First-principles data

- La3CuO6 (P2/m): derived from AMSET without the carriers' screening of phonons (r2SCAN's bands fitted to HSE06's, with spin-orbit coupling), and from the phonons' Boltzmann equation (r2SCAN+U) maximum n-type thermoelectric figure of merit at 300 K using the computed κ$_L$ 0.0133